First-principles data

Within r2SCAN meta-GGA, the neutral point defect O_i in Zr8CN7 (P4/mmm) (periodic cell with 32 atoms) is found to have a largest shift of a host atom of 0.293 Å.
Within r2SCAN meta-GGA, a neutral N vacancy (site 4 of 4) in Hf3Si3N8 (C2) (28-atom cell) is found to have a largest shift of a host atom of 0.306 Å.
A neutral P interstitial in LaPO4 (P6222) (36-atom cell) was studied in HSE06 hybrid DFT, where its largest shift of a host atom equals 2.583 Å.
A neutral H interstitial in GdCu2O4 (I41/a) (28-atom cell) was studied in GGA-PBEsol, where its largest shift of a host atom equals 0.172 Å.
Within HSE06 hybrid DFT, the neutral point defect O_i in ZnIn2TiO6 (R3) (periodic cell with 40 atoms) is found to have a largest shift of a host atom of 0.577 Å.
The neutral point defect Au_i in AuSn3 (C2) (periodic cell with 32 atoms) was studied in GGA-PBEsol, where its largest shift of a host atom equals 0.888 Å.
The neutral point defect V_Ga (next to 2 Ga) in Ca3Ga3Si (P-1) (periodic cell with 28 atoms) was studied in r2SCAN meta-GGA, where its largest shift of a host atom equals 0.268 Å.
A neutral O interstitial in HfMo2N3 (P6322) (36-atom cell) was studied in r2SCAN meta-GGA, where its largest shift of a host atom equals 0.671 Å.
The neutral point defect F_i in BaIrRhO6 (P312) (periodic cell with 27 atoms) was studied in r2SCAN meta-GGA, where its largest shift of a host atom equals 0.530 Å.
Within GGA-PBEsol, a neutral F interstitial in RbGeSbBr6 (P312) (27-atom cell) is found to have a largest shift of a host atom of 1.454 Å.
Within r2SCAN meta-GGA, a neutral H interstitial in MnAlB (C2/m) (36-atom cell) is found to have a largest shift of a host atom of 0.090 Å.
The neutral point defect V_Fe in ordered Zr0.25Ti0.75Fe (P4/mmm) (periodic cell with 32 atoms) was studied in r2SCAN meta-GGA, where its largest shift of a host atom equals 0.139 Å.
Within HSE06 hybrid DFT, the neutral point defect V_O (site 1 of 4) in AsNbO4 (Pc) (periodic cell with 24 atoms) is found to have a largest shift of a host atom of 0.841 Å.
Within r2SCAN meta-GGA, the neutral point defect Cu_i in Ga6As5Sb (Pm) (periodic cell with 48 atoms) is found to have a largest shift of a host atom of 0.116 Å.
Within r2SCAN meta-GGA, a neutral Zr interstitial in LaY14Zr (P4/mmm) (32-atom cell) is found to have a largest shift of a host atom of 2.084 Å.
Within r2SCAN meta-GGA, a neutral He interstitial in KGa (Pnma) (32-atom cell) is found to have a largest shift of a host atom of 0.169 Å.
The neutral point defect H_i in CoNiSi4 (Pmmn) (periodic cell with 24 atoms) was studied in GGA-PBEsol, where its largest shift of a host atom equals 0.114 Å.
The neutral point defect B_i in ZrCrB (P4/nmm) (periodic cell with 24 atoms) was studied in r2SCAN meta-GGA, where its largest shift of a host atom equals 0.451 Å.
Within r2SCAN meta-GGA, the neutral point defect O_i in triclinic RhBi2 (periodic cell with 24 atoms) is found to have a largest shift of a host atom of 0.247 Å.
The neutral point defect V_S (site 1 of 3) in Gd3CuSnS7 (P63) (periodic cell with 24 atoms) was studied in GGA-PBEsol, where its largest shift of a host atom equals 0.391 Å.
A neutral C interstitial in Cr8Ru (I4/mmm) (27-atom cell) was studied in r2SCAN meta-GGA, where its largest shift of a host atom equals 0.375 Å.
Within GGA-PBEsol, the neutral point defect Pd_i in LuPdAs (P31m) (periodic cell with 27 atoms) is found to have a largest shift of a host atom of 1.089 Å.
The neutral point defect C_i in LiScC2O6 (R-3) (periodic cell with 30 atoms) was studied in HSE06 hybrid DFT, where its largest shift of a host atom equals 0.783 Å.
The neutral point defect O_i in FeBiO4 (Cmmm) (periodic cell with 24 atoms) was studied in r2SCAN meta-GGA, where its largest shift of a host atom equals 0.721 Å.
Within r2SCAN meta-GGA, the neutral point defect Na_i in Na2CdSnO4 (P2/m) (periodic cell with 32 atoms) is found to have a largest shift of a host atom of 0.579 Å.
The neutral point defect Sb_i in In2Ga3AlSb6 (Pm) (periodic cell with 24 atoms) was studied in r2SCAN meta-GGA, where its largest shift of a host atom equals 2.337 Å.
Within GGA-PBEsol, a neutral Rb interstitial in Rb2Mn3S4 (C2/m) (36-atom cell) (remark: not the ground state) is found to have a largest shift of a host atom of 0.710 Å.
Within GGA-PBEsol, a neutral Rb interstitial in Rb2UO4 (I4/mmm) (35-atom cell) is found to have a largest shift of a host atom of 0.514 Å.
The neutral point defect Cu_i in ordered In0.25Ga0.5Al0.25As (C2/m) (periodic cell with 32 atoms) was studied in r2SCAN meta-GGA, where its largest shift of a host atom equals 0.351 Å.
A neutral Sb interstitial in Ca2MgPd3Sb4 (P-4m2) (30-atom cell) was studied in r2SCAN meta-GGA, where its largest shift of a host atom equals 1.413 Å.
Within r2SCAN meta-GGA, the neutral point defect C_i in RuPt4Pd3 (I4/mmm) (periodic cell with 32 atoms) is found to have a largest shift of a host atom of 0.112 Å.
The neutral point defect Na_i in KNa2Ag3P2 (R-3m) (periodic cell with 32 atoms) was studied in r2SCAN meta-GGA, where its largest shift of a host atom equals 0.909 Å.